Crystal, Space group, Functional, ΔH_mix relative to Sc2Se2Te (R3m) and Sc2S2Te (R3m) [meV atom⁻¹]
monoclinic Sc4SeS3Te2, Cm, rVV10, 6.482